formula  space group  theory  result
TaW2Mo5  I4/mmm  r2SCAN  length of lattice vector a 4.481 angstrom; lattice parameter c 12.71 angstrom; mass density 13.38 g/cm3; mean nearest-neighbor separation 2.737 angstrom
BaZn2AlGe  Fmm2  vdW-DF3-opt2  density of electronic states g(E) within roughly 0.4 eV on either side of the Fermi level 0.334 states/eV per atom
CoAlGe  P4/nmm  PBEsol+SOC  density of electronic states g(E) within roughly 0.4 eV on either side of the Fermi level 0.477 states/eV per atom; maximum spin magnetic moment on a single atom 0.465 μB; magnitude of the largest atomic orbital magnetic moment 0.023 μB
Pt3Pd6Tl2Cd  C2/m  HSE12s  density of electronic states g(E) within roughly 0.4 eV on either side of the Fermi level 0.479 states/eV per atom